DFT results

## Ta3CN2 in Imm2, (010) surface, 9.0 Å film
PBEsol results
average nearest-neighbor distance ⟨dNN⟩: 2.039 Å
separation of the film's two opposite outermost atomic planes: 8.154 Å
shortest interatomic distance d_min: 1.963 Å